Computed values

Calculations on Cu2TlAlSe4 (Aem2) with LDA (remark: doubtful: it includes the strain energy of another functional's geometry) yield an energy of formation of -0.33 eV/atom.

With r2SCAN, we obtain for BiY2FeO6 (R3) (remark: not the ground state) an energy of formation of -2.57 eV/atom.

With PET-OMat-S (machine-learned potential), we obtain for Co2Au6Ni (Fmmm) an energy of formation of 0.13 eV/atom.

With RPA@PBEsol, we obtain for TiFeCoGe (F-43m) (remark: doubtful: it includes the strain energy of another functional's geometry) an energy of formation of -0.42 eV/atom.

With PBEsol, we obtain for ZrNi8 (I4/mmm) an energy of formation of -0.17 eV/atom.

Calculations on Sr2LiAuIn4 (Amm2) with PET-OMat-S (machine-learned potential) yield an energy of formation of -0.45 eV/atom.

Calculations on Hf2V3Rh (R-3m) with vdW-DF2 (remark: doubtful: it includes the strain energy of another functional's geometry) yield an energy of formation of -0.28 eV/atom.

Calculations on InTe2 (P-3m1) with HSE06+D3(BJ) yield an energy of formation of -0.21 eV/atom.

With LDA, we obtain for HfFe4Zn2Ge (P4/mmm) (remark: doubtful: it includes the strain energy of another functional's geometry) an energy of formation of -0.07 eV/atom.

With MS-PBEl, we obtain for PbSrBiSbO6 (F-43m) an energy of formation of -1.47 eV/atom.

With r2SCAN, we obtain for Hf3Ti2C2N3 (R3m) (remark: doubtful: it includes the strain energy of another functional's geometry) an energy of formation of -1.66 eV/atom.

With WC, we obtain for BaSrIn2Al2Te8 (P422) (remark: doubtful: it includes the strain energy of another functional's geometry) an energy of formation of -0.79 eV/atom.

Calculations on YCu2AlGa (I4mm) with LDA (remark: doubtful: it includes the strain energy of another functional's geometry) yield an energy of formation of -0.42 eV/atom.

With LDA, we obtain for Ga2PSb (Pmc21) (remark: doubtful: it includes the strain energy of another functional's geometry) an energy of formation of -0.21 eV/atom.

With MACE-MPA-0 (machine-learned potential), we obtain for Ba3Al2O6 (I4/mmm) an energy of formation of -2.85 eV/atom. As measured, Ba3Al2O6 (Pa-3) has a formation enthalpy of -845.58 kcal/mol (298 K).

Calculations on Ti2CoNiGe2 (Pmc21) with PET-OMat-S (machine-learned potential) yield an energy of formation of -0.64 eV/atom.